PdAg2 in Pnma, (001) surface, 13.6 Å film
functional: r2SCAN
average DOS within approximately ±0.2 eV of the Fermi level: 0.315 states/eV per atom